Task: estimate the PBEsol, quasi-harmonic to first order result for Mg5Rh6As6 in Im-3m.
Answer: orientationally averaged linear TEC α at T = 300 K (GGA-PBEsol) 11.0 ppm/K, PBEsol mean coefficient of linear thermal expansion (CLTE) between 300 and 1000 K 11.7 ppm/K, mode-averaged Grüneisen parameter at 300 K calculated with the PBEsol functional 1.61 and PBEsol thermal pressure coefficient at 300 K 3.90 MPa/K

Q: What does PBEsol, quasi-harmonic to first order give for NbIrSn in F-43m?
A: The orientationally averaged linear TEC α at T = 300 K (GGA-PBEsol) is 5.9 ppm/K, the PBEsol mean coefficient of linear thermal expansion (CLTE) between 300 and 1000 K is 6.1 ppm/K and the mode-averaged Grüneisen parameter at 300 K calculated with the PBEsol functional is 1.66.